Compound, Case, Theory, Remark, Result
bare Ru(0001) surface, "tetraisopropoxohafnium adsorbed on a full inhibitor layer of butanethiol (bound by BuSH → C4H9S* + ½ H2; 5.7 per nm²), less one molecule per cell,, 1.57 nm² of surface per supercell", transition-state theory on r2SCAN+rVV10, not checked against measurements; with estimated vibrations, "kB T² d ln k_des/dT for molecular desorption at 250 °C 0.92 eV; log10 A (s⁻¹), molecular desorption, 250 °C 19.9; log10 of the rate coefficient for molecular desorption in s⁻¹ at 150 °C 8.8; log10 of the rate coefficient for molecular desorption in s⁻¹ at 250 °C 11.0; log10 of the rate coefficient for molecular desorption in s⁻¹ at 350 °C 12.4"
amorphous HfO₂ with no terminating surface groups, "MoOCl4 adsorbed, 1.19 nm² of surface per supercell", transition-state theory on rev-vdW-DF2//r2SCAN+rVV10, this method missed its lab check on desorption; one patch of a glass that a learned potential made; the adsorbed molecule has a nearly broken bond, kB T² d ln k_des/dT for molecular desorption at 250 °C 2.28 eV; log10 of the rate coefficient for molecular desorption in s⁻¹ at 150 °C -9.5; log10 of the rate coefficient for molecular desorption in s⁻¹ at 250 °C -4.3; log10 of the rate coefficient for molecular desorption in s⁻¹ at 350 °C -0.8; log10 of the rate coefficient for molecular desorption in s⁻¹ at 450 °C 1.7
bare W(110), "tetrakis(ethylmethylamido)hafnium adsorbed on a full inhibitor layer of trimethoxy(propyl)silane (bound by Si(nPr)(OMe)3 → SiC5H13O2* + CH2O* + ½ H2; 2.0 per nm²), less one molecule per cell,, 1.48 nm² cell", transition-state theory on r2SCAN+rVV10, not checked against measurements; the reference layer relaxed to a lower form; with estimated vibrations, "kB T² d ln k_des/dT for molecular desorption at 250 °C 1.26 eV; log10 A (s⁻¹), molecular desorption, 250 °C 20.4; log10 of the rate coefficient for molecular desorption in s⁻¹ at 150 °C 5.5; log10 of the rate coefficient for molecular desorption in s⁻¹ at 250 °C 8.4; log10 of the rate coefficient for molecular desorption in s⁻¹ at 350 °C 10.3"
"dried amorphous SiO2, with strained, exposed Si and 1.4 free OH per nm²", "MoO2Cl2 adsorbed on a full inhibitor layer of aniline (bound by aniline → C6H6N* + H*; 1.4 per nm²), 1.45 nm² cell", transition-state theory on r2SCAN+rVV10, not checked against measurements; one patch of a glass that a learned potential made; the slab has a lower form; with estimated vibrations, "kB T² d ln k_des/dT for molecular desorption at 400 °C 0.71 eV; log10 A (s⁻¹), molecular desorption, 400 °C 18.3; log10 of the rate coefficient for molecular desorption in s⁻¹ at 250 °C 11.4; log10 of the rate coefficient for molecular desorption in s⁻¹ at 400 °C 13.0"
bare Cu(111) surface, "RuO4 adsorbed on a full inhibitor layer of benzenethiol (bound by PhSH → C6H5S* + ½ H2; 5.4 per nm²), less one molecule per cell,, 1.48 nm² of surface per supercell", transition-state theory on rev-vdW-DF2//r2SCAN+rVV10, "not checked against measurements; it binds more strongly between the inhibitors; the adsorbed precursor is ionized, so this holds only at about one per cell; with estimated vibrations", kB T² d ln k_des/dT for molecular desorption at 250 °C 0.59 eV; log10 of the rate coefficient for molecular desorption in s⁻¹ at 150 °C 8.4; log10 of the rate coefficient for molecular desorption in s⁻¹ at 250 °C 9.8; log10 of the rate coefficient for molecular desorption in s⁻¹ at 350 °C 10.6
"O-covered TiN(111) (1 ML O in the sites the next N layer would occupy), 1/3 of the O carrying H", "WF6 adsorbed, 0.93 nm² of surface per supercell", transition-state theory on optB88-vdW//r2SCAN+rVV10, not checked against measurements; crowded by its periodic images; the adsorbed molecule is an ion, kB T² d ln k_des/dT for molecular desorption at 250 °C 0.84 eV; log10 of the rate coefficient for molecular desorption in s⁻¹ at 150 °C 5.4; log10 of the rate coefficient for molecular desorption in s⁻¹ at 250 °C 7.3; log10 of the rate coefficient for molecular desorption in s⁻¹ at 350 °C 8.6; log10 of the rate coefficient for molecular desorption in s⁻¹ at 450 °C 9.5
OH-terminated amorphous Al₂O₃ (7.2 OH nm⁻²), "MoO2Cl2 adsorbed on a full inhibitor layer of butylamine (bound by BuNH2 + OH* → C4H10N* + H2O; 3.6 per nm²), less one molecule per cell,, 1.11 nm² of surface per supercell", transition-state theory on ωB97M-V//r2SCAN+rVV10, not checked against measurements; one patch of a glass that a learned potential made; the slab has a lower form; with estimated vibrations, kB T² d ln k_des/dT for molecular desorption at 400 °C 1.31 eV; log10 of the rate coefficient for molecular desorption in s⁻¹ at 250 °C 5.3; log10 of the rate coefficient for molecular desorption in s⁻¹ at 400 °C 8.1; log10 of the rate coefficient for molecular desorption in s⁻¹ at 550 °C 9.9
OH-terminated amorphous Ta₂O₅ (4.7 OH nm⁻²), "MoO2Cl2 adsorbed, 1.27 nm² of surface per supercell", transition-state theory on optB88-vdW//r2SCAN+rVV10, not checked against measurements; includes a surface proton's move; one patch of a glass that a learned potential made; the slab has a lower form, kB T² d ln k_des/dT for molecular desorption at 250 °C 1.59 eV; log10 of the rate coefficient for molecular desorption in s⁻¹ at 150 °C -0.3; log10 of the rate coefficient for molecular desorption in s⁻¹ at 250 °C 3.4; log10 of the rate coefficient for molecular desorption in s⁻¹ at 350 °C 5.8; log10 of the rate coefficient for molecular desorption in s⁻¹ at 450 °C 7.6